Task: estimate the PET-OMat-S (machine-learned potential) result for monoclinic Hf5ZrCN5 [Cm] (uniaxial [001] strain of -2.4%, laterally clamped).
Answer: E_strained − E_unstrained 9.780 meV per atom and stress along the uniaxial loading direction (positive for tension) -11.25 GPa

Q: What does PBE give for tetragonal ordered BaHf0.5Zr0.5O3 [P4/mmm] (+2.25% [001] uniaxial strain)?
A: The E_strained − E_unstrained is 5.831 meV per atom and the stress along the uniaxial loading direction (positive for tension) is 5.247 GPa.

Q: What does BKS (force field) give for stishovite (SiO2) [P42/mnm] (+1.2% shear strain between [100] and [001])?
A: The E_strained − E_unstrained is 0.943 meV per atom and the shear stress σ_s is 3.305 GPa.

Q: What does rev-vdW-DF2 give for GaN5O14 [I-4] (+3% biaxial strain in the (001) plane)?
A: The E_strained − E_unstrained is 0.851 meV per atom and the mean in-plane stress (negative in compression) is 0.722 GPa.

Q: What does PET-MAD-S 1.6+D3(BJ) (machine-learned potential) give for monoclinic In5GaP2Sb4 [Cm] ((001) biaxial strain, ε_∥ = +2%, ε_⊥ = 0)?
A: The E_strained − E_unstrained is 9.153 meV per atom and the mean in-plane stress (negative in compression) is 2.297 GPa.

Task: estimate the PET-MAD-S 1.6+D3(BJ) (machine-learned potential) result for rhombohedral SnSi6C7 [R3m] (-1.2% [0001] uniaxial strain).
Answer: E_strained − E_unstrained 2.426 meV per atom and stress along the uniaxial loading direction (positive for tension) -5.867 GPa

Q: What does PBE give for K3BiNb2O9 [P4mm] (+1.2% biaxial strain in the (001) plane) (remark: doubtful)?
A: The E_strained − E_unstrained is 3.805 meV per atom.

Q: What does PET-MAD-S 1.6+D3(BJ) (machine-learned potential) give for rhombohedral antimony(III) telluride (Sb2Te3) [R-3m] (ε_biax = +2% in the (0001) plane)?
A: The E_strained − E_unstrained is 4.565 meV per atom and the mean in-plane stress (negative in compression) is 1.076 GPa.